{"compound": "HfMn2Cu2Zn", "space_group": "Imm2", "method": "DFT-PBEsol", "remark": "doubtful: the cell and its end members may not have kept one structure", "enthalpy of mixing ΔH_mix from the F-43m end members HfCu4Zn and HfMn4Zn [meV per atom]": 125.7}